HSE06 on r2SCAN geometries predicts that an In atom (bonded to 5 O; 3.69 Å from the defect) at interstitial H (charge -1; as H on metal; nearest metals Zn at 1.6 Å, In at 2.1 Å, In at 3.1 Å, In at 3.6 Å and Zn at 3.6 Å) in amorphous ternary oxide containing indium and zinc in a mole ratio of 2 to 1 (remark: such values missed their lab check, which had only other elements; a learned potential made the glass; usually not the lowest form at this charge) has a quadrupole coupling C_Q of ¹¹⁵In of -193 MHz. PBE0-D3(BJ) gives the gas-phase reaction InCl2(NMe2) → InCl(NMe2) + Cl a In-Cl distance to the leaving ligand in the reactant of 2.310 Å, a total Wiberg-Mayer bond order to the leaving ligand of 0.90, a relaxed force constant of the bond that breaks of 215 N/m, a Bader charge on the leaving ligand in the reactant of -0.58 e and an electronic dissociation energy to unrelaxed fragments of 383 kJ/mol. HSE06 on r2SCAN geometries predicts that an In atom (bonded to 6 O; to 5 O without the defect; 2.63 Å from the defect) at interstitial H (charge +1; as a hydroxyl; nearest metals Ga at 2.4 Å, In at 2.6 Å, In at 2.7 Å, In at 3.0 Å and Ga at 3.3 Å) in amorphous phase of In-Ga-Zn-O with 2:2:1 cation stoichiometry (remark: such values missed their lab check, which had only other elements; a learned potential made the glass; includes a lasting rearrangement of the glass) has a quadrupole coupling C_Q of ¹¹⁵In of 259 MHz. HSE06 on r2SCAN geometries predicts that an O atom (bonded to 1 Ga and 2 Zn at 1.80 to 1.96 Å) in amorphous phase of In-Ga-Zn-O with 1:1:2 cation stoichiometry (melt-quench model no. 2, without defects) (remark: such values missed their lab check; a learned potential made the glass; the sign means little, as η is near 1) has a quadrupole coupling C_Q of ¹⁷O of 4.61 MHz.